Computed values

We ran DFT (PBEsol) on MgZnAl₄S₈ (F4̄3m, no. 216) and found that its static dielectric constant is 11.